Task: estimate the DD-PBE0 result for V_O(2H) in amorphous InGaZnO4 obtained with a 270 K/ps quench (mean over sites) (remark: a learned potential made the glass; not checked against measurements).
Answer: lowest single-jump barrier, M–H → M′–H, charge 0 0.93 eV and lowest single-step barrier from two metal-bound H atoms to one metal-bound H and a hydroxyl in charge state 0 1.38 eV